Computed values

Within PBE0-D3(BJ)//ωB97X-D3(BJ), the bimolecular gas-phase exchange SiF4 + Si2H6 → SiHF3 + SiH3SiH2F (remark: not checked against measurements) is found to have a ΔH‡(298 K) relative to separated reactants on the singlet surface of 162.7 kJ mol⁻¹.